1. MgInAlTe4 [I-4]: TASK average electron effective mass 0.46 mₑ